[PBEsol] Mo [Im3̄m], 1/2⟨111⟩ dislocation of screw character, slip vector 1/2⟨111⟩, line sense along ⟨111⟩, arrayed dipoles with a core-to-core spacing of 24 Å (remark: not checked against measurements): core energy for a core radius of one Burgers vector = 0.453 eV/Å, excess volume per unit length of dislocation line = 2.0 Å³/Å